Simulation summary

At the r2SCAN, for the best-conducting or the mean polarisation level, Ti$_{3}$SnN (space group Pm$\bar{3}$m) (remark: above a zero of ε1 at 0.75 eV that is too damped to count) shows an energy of the lowest plasmon for the best-conducting or the mean polarisation of 16.79 eV.
At the PBEsol, for the best-conducting or the mean polarisation level, Ag$_{2}$BiCuSe$_{4}$ (space group I$\bar{4}$) (wavelength: 633, thickness: 10) (remark: above a zero of ε1 at 0.95 eV that is too damped to count) shows an energy of the lowest plasmon for the best-conducting or the mean polarisation of 14.44 eV.
According to r2SCAN, for the best-conducting or the mean polarisation, rock-salt ZrAs (remark: above a zero of ε1 at 1.78 eV that is too damped to count) has an energy of the lowest plasmon for the best-conducting or the mean polarisation of 18.61 eV.
At the r2SCAN, for the best-conducting or the mean polarisation level, Ti$_{5}$In$_{2}$Sn (space group I4/mmm) (remark: above a zero of ε1 at 0.67 eV that is too damped to count) shows an energy of the lowest plasmon for the best-conducting or the mean polarisation of 14.76 eV.
At the r2SCAN+D4, for the best-conducting or the mean polarisation level, BiSc$_{3}$Te$_{2}$ (space group Immm) (remark: above a zero of ε1 at 1.24 eV that is too damped to count) shows an energy of the lowest plasmon for the best-conducting or the mean polarisation of 16.20 eV.
At the r2SCAN, for the best-conducting or the mean polarisation level, Sc$_{5}$GeTe$_{5}$ (space group C2/m) shows an energy of the lowest plasmon for the best-conducting or the mean polarisation of 0.75 eV.
According to r2SCAN, for the best-conducting or the mean polarisation, PrRh6Ge4 (space group P-6m2) (remark: above a zero of ε1 at 0.60 eV that is too damped to count) has an energy of the lowest plasmon for the best-conducting or the mean polarisation of 18.38 eV.
According to r2SCAN, for the best-conducting or the mean polarisation, Heusler Co$_{2}$ZrSn (remark: above a zero of ε1 at 0.65 eV that is too damped to count) has an energy of the lowest plasmon for the best-conducting or the mean polarisation of 17.36 eV.
At the r2SCAN+rVV10, for the best-conducting or the mean polarisation level, ScMgIn (space group P6$_{3}$/mmc) (remark: above a zero of ε1 at 0.77 eV that is too damped to count) shows an energy of the lowest plasmon for the best-conducting or the mean polarisation of 12.63 eV.
According to r2SCAN, for the best-conducting or the mean polarisation, PdTe$_{5}$ (space group P2/m) (remark: above a zero of ε1 at 6.33 eV that is too damped to count) has an energy of the lowest plasmon for the best-conducting or the mean polarisation of 17.76 eV.
At the r2SCAN, for the best-conducting or the mean polarisation level, Bi4Sb3Te (space group Pm) (remark: above a zero of ε1 at 5.62 eV that is too damped to count) shows an energy of the lowest plasmon for the best-conducting or the mean polarisation of 14.98 eV.
According to r2SCAN, for the best-conducting or the mean polarisation, Sc$_{3}$NiSi$_{3}$ (space group C2/m) (remark: above a zero of ε1 at 1.47 eV that is too damped to count) has an energy of the lowest plasmon for the best-conducting or the mean polarisation of 16.55 eV.
At the r2SCAN, for the best-conducting or the mean polarisation level, FeCo$_{4}$Ga (space group C2/m) (remark: above a zero of ε1 at 5.81 eV that is too damped to count) shows an energy of the lowest plasmon for the best-conducting or the mean polarisation of 16.07 eV.
According to r2SCAN, for the best-conducting or the mean polarisation, Hf$_{4}$C$_{3}$N (space group R$\bar{3}$m) (remark: above a zero of ε1 at 1.41 eV that is too damped to count) has an energy of the lowest plasmon for the best-conducting or the mean polarisation of 22.01 eV.
According to r2SCAN, for the best-conducting or the mean polarisation, Th$_{3}$In (space group Pm$\bar{3}$m) has an energy of the lowest plasmon for the best-conducting or the mean polarisation of 12.17 eV.
At the r2SCAN+rVV10, for the best-conducting or the mean polarisation level, La$_{2}$CuSb$_{4}$ (space group P$\bar{4}$m2) (remark: above a zero of ε1 at 2.03 eV that is too damped to count) shows an energy of the lowest plasmon for the best-conducting or the mean polarisation of 14.69 eV.
At the r2SCAN, for the best-conducting or the mean polarisation level, Sc6Ni2Si (space group Immm) (remark: above a zero of ε1 at 0.99 eV that is too damped to count) shows an energy of the lowest plasmon for the best-conducting or the mean polarisation of 14.19 eV.
At the r2SCAN, for the best-conducting or the mean polarisation level, Mg2MnGa3 (space group Cmcm) shows an energy of the lowest plasmon for the best-conducting or the mean polarisation of 14.16 eV.
According to r2SCAN+rVV10, for the best-conducting or the mean polarisation, Ta$_{6}$Nb$_{3}$Te$_{2}$S$_{3}$ (space group P2$_{1}$/m) (remark: above a zero of ε1 at 0.68 eV that is too damped to count) has an energy of the lowest plasmon for the best-conducting or the mean polarisation of 21.42 eV.
According to r2SCAN+rVV10, for the best-conducting or the mean polarisation, CsNd$_{3}$Se$_{4}$ (space group P6$_{3}$/mmc) has an energy of the lowest plasmon for the best-conducting or the mean polarisation of 1.77 eV.
According to r2SCAN+rVV10, for the best-conducting or the mean polarisation, In2Sn3Bi2 (space group Pnnm) has an energy of the lowest plasmon for the best-conducting or the mean polarisation of 13.22 eV.
According to r2SCAN, for the best-conducting or the mean polarisation, Sc4SiS2 (space group C2/m) (remark: above a zero of ε1 at 0.65 eV that is too damped to count) has an energy of the lowest plasmon for the best-conducting or the mean polarisation of 13.80 eV.
According to r2SCAN, for the best-conducting or the mean polarisation, Ba$_{7}$In$_{3}$O$_{2}$ (space group Cmmm) (remark: above a zero of ε1 at 0.64 eV that is too damped to count) has an energy of the lowest plasmon for the best-conducting or the mean polarisation of 6.68 eV.
According to r2SCAN, for the best-conducting or the mean polarisation, Li$_{2}$PdGe (space group F$\bar{4}$3m) (wavelength: 633, thickness: 10) (remark: above a zero of ε1 at 2.91 eV that is too damped to count) has an energy of the lowest plasmon for the best-conducting or the mean polarisation of 14.23 eV.